Computed values

[rev-vdW-DF2] BN adsorbed on the Co/Si-terminated CoSi(100) surface: nearest surface Co distance from adsorbate B = 1.93 Å, nearest surface Si distance from adsorbate B = 2.17 Å, nearest surface Si distance from adsorbate N = 1.80 Å, nearest surface Co distance from adsorbate N = 2.07 Å, d(B–N) in the adsorbate = 1.38 Å